DFT results

Task: estimate the r²SCAN result for O1 S7 Sn4 (P1) (remark: doubtful: it includes the strain energy of another functional's geometry).
Answer: excess enthalpy over a mechanical mixture of Pbcn SnO₂ and Pbcn SnS₂ 77.12 meV/atom

Task: estimate the WC result for a neutral In vacancy (VIn) (next to 2 As and 2 P) in As5 Ga3 In3 P1 (Pmm2) (24-atom cell, from the pure elements) (remark: doubtful: it includes the strain energy of another functional's geometry).
Answer: defect formation energy 3.28 eV

Q: What does LDA give for Pd4S (P-421c)?
A: The DOS near EF (about ±0.2 eV) is 0.503 states/eV per atom.

Q: What does r²SCAN give for W on the Nb site (WNb) in Co3 Nb2 Ta1 (P4/mmm) (1 in 8)?
A: The DOS near EF (about ±0.4 eV) is 0.501 states/eV per atom, the spin polarisation near the Fermi level is 38.01 %, the cell spin magnetic moment is 22.54 μB and the largest local spin magnetic moment μ_spin is 1.726 μB.

Task: estimate the PBEsol result for a slab cut parallel to the (010) plane of Co1 Pt1 Si2 (about 12 Å thick (on the ordered crystal's own axes), with Ir for the outermost Pt).
Answer: average nearest-neighbor distance 2.272 angstrom, distance between the outermost atomic planes 10.59 angstrom and distance from a substituent to the closest unsubstituted atom of the slab 2.301 angstrom

Task: estimate the PBEsol result for the (100) surface of ordered AlP₀.₆Sb₀.₄ (I4̄m2) (4.1 Å film).
Answer: E_vac − E_CBM 3.84 eV

Task: estimate the vdW-DF-cx result for the (112̄0) surface of Cu1 Ir1 (R3̄m) (4.0 Å film).
Answer: E_surf 3.13 J/m^2

Task: estimate the r²SCAN result for the (110) surface of Al2 Ni1 Rh1 (P4/mmm) (4.1 Å film).
Answer: E_vac − EF 4.86 eV

Q: What does LDA give for In on the Pd site (InPd) in Au1 Pd1 (R3̄m) (under +0.8% of biaxial strain in the (0001) plane ({111} on the underlying cubic axes), 1 in 16)?
A: The DOS near EF (about ±0.4 eV) is 0.538 states/eV per atom.

Task: estimate the HSE06 result for Bi on the Se site (BiSe) (site 1 of 2) in tungsten sulfoselenide (WSeS) (P1̄) (1 in 8) (remark: doubtful).
Answer: cell spin magnetic moment 0.500 μB and largest local spin magnetic moment μ_spin 0.079 μB

Task: estimate the HSE06@PBE result for the (110) surface of stishovite (silica) (P4₂/mnm) (5.9 Å film).
Answer: VBM depth below vacuum 9.50 eV
As measured, SiO2 (amorphous) has an ionisation energy of 9.4 eV.

Q: What does PBEsol give for the (010) surface of Si4 Ti1 V1 (Amm2) (8.7 Å film) (remark: doubtful: it includes the strain energy of another functional's geometry)?
A: The E_surf is 2.02 J/m^2.

Q: What does LDA give for the (11-20) surface of wurtzite CdTe (P63mc) (4.6 Å film)?
A: The E_vac − E_CBM is 3.32 eV.
Experimentally, CdTe (F-43m) has an electron affinity of 4.28 eV (p-type).

Task: estimate the rev-vdW-DF2 result for ordered K₀.₅Na₀.₅GaTe₂ (I422).
Answer: CBM effective mass 0.22 m₀

Q: What does r²SCAN+D3(BJ) give for the (100) surface of Al2 As1 Ga1 Sb2 (Imm2) (8.6 Å film)?
A: The E_vac − E_CBM is 4.02 eV.

Q: What does PBE+D3(BJ) give for Sb substituting for Se (next to 3 Mo) in NbMoS2Se2 (P3m1) (1 in 8)?
A: The substitution energy E_sub is 1.66 eV.

Q: What does PBE give for ordered InTe₀.₅S₀.₅ (Pmn2₁) (remark: without LO-TO splitting)?
A: The highest phonon wavenumber at q = 0 (without LO–TO splitting) is 292 1/cm.

Task: estimate the r²SCAN result for the (100) surface of Al1 As3 Ga2 (Imm2) (4.0 Å film).
Answer: average nearest-neighbor distance 2.385 angstrom, film thickness (nucleus to nucleus) 2.475 angstrom and shortest interatomic distance 2.383 angstrom

Task: estimate the HSE06 result for a two-dimensional structure of Pt1 S1 Se3 Sn1 (remark: doubtful).
Answer: E_vac − E_CBM 4.45 eV

Q: What does LDA give for In on the Cd site (InCd) in Cd1 Ga2 Ge1 N4 (I4̄) (under +1.5% of biaxial strain in the (001) plane, 1 in 4) (remark: doubtful: it includes the strain energy of another functional's geometry)?
A: The substitution energy E_sub is 0.22 eV.

Q: What does HSE06 give for a two-dimensional structure of S2 Sb2 Sn1 Te2 (R3m) (1 layer) (remark: doubtful)?
A: The E_vac − E_CBM is 4.09 eV.

Q: What does PET-OMat-S+D3(BJ) (machine-learned potential) give for S substituting for Te (site 1 of 3) in Cd4SeTe3 (P3m1) (1 in 12)?
A: The substitution energy E_sub is -0.55 eV.

Q: What does PBE give for a neutral W vacancy in TaWCN (Pmm2) (32-atom cell)?
A: The DOS near EF (about ±0.4 eV) is 0.270 states/eV per atom.

Q: What does PET-MAD-S 1.6+D3(BJ) (machine-learned potential) give for ordered Zn₀.₂₅Cd₀.₇₅Cl₁.₅Br₀.₅ (P3m1)?
A: The ΔHf is -1.35 eV/atom.